First-principles data

According to DD-r2SCAN, the complex formed by Ga at the Si position and N at the O position (GaSi–NO) in low quartz (SiO₂) (energetically preferred configuration in each charge state) (remark: depends on the cell's size; its two charges lie on unlike sites or axes; not checked against measurements) has a rate of change with pressure of ET − EV for the (+1/0) level of 102 meV/GPa and a pressure derivative of the (+1/0) level depth below the conduction-band minimum of 27 meV/GPa.